Computed values

Calculations on an In atom (bonded to 5 O at 2.03 to 2.20 Å; 4.3 Å from the defect's centre; 1.4 Å into the amorphous InGaZnO4 from the interface) at an O vacancy with added H (charge +3; 0.3 Å into the amorphous InGaZnO4 from the interface) in a stack of bilayer model 2 of a-SiO2 on top of a-InGaZnO4 with HSE06 ΔSCF (remark: atoms' shifts narrowly missed their lab check; one small model of the interface; includes a wider rearrangement of the stack; atoms move off their sites; the passivant doesn't stay bonded at the defect) yield a core-level In 3d binding-energy shift (relative to the mean line inside the amorphous InGaZnO4 without the defect) of 1.15 eV.

Calculations on a surface Al atom (bonded to 3 N, and to O of the adsorbate; level with the adsorbate-free surface's top heavy atom; one of 5 alike) beside reacted W(CO)6 (split into C6O5W (on Al and N) and O (on Al)) on bare AlN(10-10) (coverage 1.08 per nm²) with r²SCAN+rVV10 (remark: other products may be lower) yield a shortest bond length Al-N of 1.80 Å, a longest bond length Al-N of 1.88 Å and a bond length Al-O (to the adsorbate) of 1.94 Å.

Calculations on a Ga atom (bonded to 4 O; 3.82 Å from the defect) at interstitial H (charge -1; as a hydroxyl; nearest metals Ga at 2.4 Å, Zn at 2.5 Å, Zn at 2.6 Å, Zn at 2.6 Å and Ga at 2.7 Å) in a-GaZnO (Ga:Zn = 2:1) with r²SCAN (remark: not checked against measurements; a learned potential made the glass; metals trap two of the electrons; includes a lasting rearrangement of the glass; without the cell's charged background, about 0.2 eV higher per unit of positive charge; with the core hole its sign may differ) yield an initial-state Ga 1s binding-energy shift (relative to its element's mean in the defect-free film) of -0.05 eV and an initial-state Ga 1s binding-energy shift (relative to the same atom without the defect) of 0.05 eV.

With r²SCAN+rVV10, we obtain for the W_6 cluster supported on bare rutile TiO2(110) (lowest total energy among the structures sampled, no cluster-surface reaction) (remark: this method missed its lab check; rests on an intact structure that is metastable against reacting with the surface; the program warned about an electronic state; depends on the slab's thickness) an energy to detach one atom as an isolated adatom of 2.19 eV.

Calculations on Au at the Sn position in rutile tin dioxide (P42/mnm, no. 136) (total spin moment of 0 μB in the +1 charge state and 1 μB in the 0 charge state) with HISS (remark: from an extrapolated curve; such barriers missed their lab check, and real ones can be far lower) yield a classical capture barrier from the configuration-coordinate curves (electron capture at charge +1) of 0.03 eV.

Calculations on an O atom (neighbours Ga at 1.86 Å (which has 4 O), Ga at 1.92 Å (5 O), In at 2.05 Å (5 O)) in a-InGaO (In:Ga = 1:5) (sample 1, generated by quenching, no defect introduced, smeared by 1 eV, energy axis anchored to the peak position measured for ZnO) with LAK with a full core hole on r²SCAN geometries (remark: such values missed their lab check; a learned potential made the glass) yield an onset of the O K-edge absorption (where the cross-section reaches 0.25 Mb) of 531.94 eV, a centroid of the O K-edge absorption (over 528 to 548 eV) of 538.91 eV, a peak energy of the O K-edge absorption (1st of 4 peaks) of 533.1 eV, a peak energy of the O K-edge absorption (2nd of 4 peaks) of 536.0 eV, a peak energy of the O K-edge absorption (3rd of 4 peaks) of 537.6 eV and a peak energy of the O K-edge absorption (4th of 4 peaks) of 543.6 eV.

With HSE06-D3(BJ) on r²SCAN+rVV10 geometries, we obtain for a single Si atom on free-standing graphene with a six-atom, one-ring hole whose 6 edge atoms are each terminated by one F (remark: r2SCAN+rVV10 missed the one such barrier measured; a trap on the path costs more to leave; leaving the opening costs more; partly strain, at r2SCAN+rVV10's lattice constant) a barrier to pass through the sheet from where it lands of 0.70 eV.

With PBEsol (partly with r²SCAN force constants) + T-matrix, we obtain for Pd on Al's site in α-Al2O3 (R-3c) (charge +1) (remark: not checked against measurements; the defect's scattering is probably a little low; a charged defect's resonance can depend on the cell's size) a lowest resonant phonon-scattering frequency (sharp or broad, from the scattering phase shifts) of 8.6 THz.

Calculations on the aqueous hydrolysis of the Si-O bond of Si(NH2)3-OSiH3 (SiON cluster model) assisted by NH3 (explicit solvation by 3 further H2O, 1 mol dm⁻³ etchant, by an associative mechanism) with B3LYP-D4/C-PCM (remark: this method missed its lab check; probably overstates the barrier, as another protonated group would leave first) yield a Gibbs energy rise at 25 °C (between the two points that set ωB97M-V's barrier) of 71.8 kJ/mol.

Calculations on an adsorbed Zn3 cluster on an α-cristobalite SiO2(101) slab with areal densities of 2.4 nm⁻² for OSi(CH3)3 and 2.4 nm⁻² for OH (lowest total energy among the structures sampled, no cluster-surface reaction) with r²SCAN+rVV10 (remark: this method missed its lab check; an atom lies within the surface; includes the cost of raising sunken adatoms to the surface) yield a binding energy per atom against isolated adatoms (positive if bound) of 0.10 eV.

Calculations on the reaction Ru(cymene)(tmm)* → Ru(cymene)* + tmm* on Ru(0001) precovered with 5.0 O per nm² (1.59 nm² cell, cymene: p-cymene, tmm: trimethylenemethane) with r²SCAN+rVV10//rev-vdW-DF2 (remark: the same calculation in rev-vdW-DF2 missed its lab check on clean surfaces' barriers; the path may rise further; only an estimate, as no saddle converged) yield an activation barrier from the adsorbed reactant of 1.45 eV.

With LAK ΔSCF on r²SCAN geometries, we obtain for a Ga atom (neighbours O at 1.87, 1.90 and 1.92 Å; H at 1.57 Å; nearest metal Zn at 3.00 Å; 1.57 Å from the defect) at an O vacancy holding one H (charge +1; as H on metal; the missing O was bonded to 2 Ga and 1 Zn; nearest metals Ga at 1.6 Å, Zn at 2.6 Å, Ga at 2.7 Å, Ga at 2.9 Å and Ga at 3.1 Å) in amorphous In-Ga-Zn oxide (In:Ga:Zn = 1:2:1) (remark: not checked against measurements; a learned potential made the glass; without the cell's charged background, about 0.2 eV higher per unit of positive charge) a core-level Ga 2p binding-energy shift (relative to its element's mean in the defect-free film) of 0.32 eV.